Computed values

Sr$_3$AsCl$_3$ (Pm-3m) was studied in PET-OMAD-S (machine-learned potential), where its bulk modulus equals 37 GPa. Within HSE06, YLa$_2$Ga$_3$ (P4/mmm) is found to have a bulk modulus of 60 GPa. Cs$_3$KH$_4$S$_4$ (R3m) was studied in PBEsol, where its bulk modulus equals 12 GPa. Mn$_5$FeAl$_3$ (Fmm2) was studied in PET-OMat-S (machine-learned potential), where its bulk modulus equals 183 GPa. Within MACE-MPA-0 (machine-learned potential), Yb3LuCo8 (P-4m2) is found to have a bulk modulus of 101 GPa. Within HSE06, TiCu$_2$Ge (P4/mmm) is found to have a bulk modulus of 130 GPa. PrIrSi (P4/nmm) was studied in PET-OMat-S (machine-learned potential), where its bulk modulus equals 70 GPa. monoclinic MnBa<sub>2</sub>H<sub>7</sub> (No. 8) was studied in HSE06, where its bulk modulus equals 41 GPa. Within PBEsol, Sc$_3$AlO (Pm-3m) is found to have a bulk modulus of 111 GPa. Within rVV10, HgCP$_2$ (P2$_1$/c) is found to have a bulk modulus of 16 GPa. ZrIrCuZn (I-4m2) was studied in PBEsol, where its bulk modulus equals 175 GPa. LiSr2AgAs2 (P-6m2) was studied in MACE-MPA-0 (machine-learned potential), where its bulk modulus equals 47 GPa. InAlAsBi (P2221) was studied in LDA, where its bulk modulus equals 52 GPa. Al$_4$PAs$_2$Sb (I-4) was studied in GFN1-xTB (tight binding), where its bulk modulus equals 70 GPa. Within rigid-ion Morse (force field), Sr2Sc2O5 (P4/mmm) is found to have a bulk modulus of 119 GPa. Within PET-OMat-S (machine-learned potential), CdHg$_2$STe$_2$ (P3m1) is found to have a bulk modulus of 38 GPa. MnSbO$_2$I (P2$_1$/m) was studied in HSE06 (remark: not the ground state), where its bulk modulus equals 31 GPa. TiCuAl (P4/nmm) was studied in PBEsol, where its bulk modulus equals 130 GPa. Ga$_2$AlP$_2$As (Cm) was studied in LDA, where its bulk modulus equals 86 GPa. Within PBEsol, Ta2WMo2C5 (P3m1) is found to have a bulk modulus of 352 GPa. Within PET-OMat-S (machine-learned potential), ScRhNiCu (F-43m) is found to have a bulk modulus of 139 GPa. Within PBEsol, NiAs-type IrSn is found to have a bulk modulus of 175 GPa. Within PBEsol, TiV (P21/m) is found to have a bulk modulus of 144 GPa. Fe$_3$In (Pm-3m) was studied in PBEsol, where its bulk modulus equals 171 GPa. Within LDA, NaAgLiRhH$_6$ (F-43m) is found to have a bulk modulus of 68 GPa. Within PET-OMAD-S (machine-learned potential), Pt$_2$RhAuZn$_2$ (I4/mmm) is found to have a bulk modulus of 195 GPa. Within optB88-vdW, rhombohedral Li<sub>2</sub>CsAsBr<sub>6</sub> (No. 148) is found to have a bulk modulus of 18 GPa. Within PBEsol, EuMoCoP$_2$ (I-4m2) is found to have a bulk modulus of 90 GPa. SrSiN$_2$ (I-42d) was studied in r2SCAN, where its bulk modulus equals 146 GPa. BaCa$_2$LaIr (P4/mmm) was studied in MACE-MPA-0 (machine-learned potential), where its bulk modulus equals 30 GPa. Nb$_2$TaMo$_3$ (P2/m) was studied in PBEsol, where its bulk modulus equals 236 GPa. Cd3Mg2S4Se (R3m) was studied in MACE-MPA-0 (machine-learned potential), where its bulk modulus equals 50 GPa.